Formula & System & Theory & Remark & C_Q(¹¹⁵In) [MHz] \\
\hline
a-InGaZnO$_4$ cooled at a rate of 3 × 10¹² K/s & In atom (bonded to 5 O at 2.03 to 2.27 Å), quenched, defect-free, sample ID 3 & r2SCAN with semicore states & such values missed their lab check, which had only other elements; a learned potential made the glass & -339 \\